Q: What does r2SCAN+rVV10 give for monoclinic ZrO$_{2}$ (P21/c) alloyed with Sr and Nb at 3.12% and 6.25% of the metal sites, respectively (fully relaxed Zr$_{29}$Nb$_{2}$SrO$_{64}$ supercell, one special quasi-random structure)?
A: The average effective coordination number of Nb is 6.6, the average bond length l$_{av}$ of Nb is 2.048 angstrom, the average effective coordination number of Zr is 6.7, the average bond length l$_{av}$ of Zr is 2.142 angstrom, the average effective coordination number of Sr is 6.8 and the average bond length l$_{av}$ of Sr is 2.377 angstrom.